Sr4Mg4GaSn3 (space group Pm) was studied in SCAN+rVV10 (remark: doubtful: it includes the strain energy of another functional's geometry), where its energy of mixing ΔE_mix (reference states: SrMgSn and SrMgGa, both in space group Pnma) equals 4.047 meV atom⁻¹.